Calculated properties

crystal, functional, valence offset (film less substrate) [eV], conduction offset (film less substrate) [eV]
Fm-3m HfO2(111) on Pnma CaSc2O4(100), r2SCAN+rVV10 with HSE06 band edges, -0.721, -0.485
RbLuS2 (10-14) [R-3m] on top of LaBr3 (10-10) [P63/m], r2SCAN+rVV10 with HSE06 band edges, 1.36, 0.185
Fm-3m Li3Sb(100) on Immm Rb2PtS2(001), r2SCAN+rVV10 with HSE06 band edges, 2.01, 0.633
SrMg2As2 (10-11) [P-3m1] on top of ZrO2 (110) [Fm-3m], r2SCAN+rVV10 with HSE06 band edges, 3.07, -0.0661
P-3m1 MgO2H2(0001) on Fd-3m Si(100), r2SCAN+rVV10 with HSE06 band edges, -1.01, 4.41
Fm-3m MgO(100) on R-3m CuAlO2(01-12), r2SCAN+rVV10 with HSE06 band edges, -2.20, 1.00
SrS (100) [Fm-3m] on top of CaMg2Sb2 (10-11) [P-3m1], r2SCAN+rVV10 with HSE06 band edges, -2.07, 0.173
SrF2 (111) [Fm-3m] on top of Li2S (111) [Fm-3m], r2SCAN+rVV10 with HSE06 band edges, -4.22, 0.524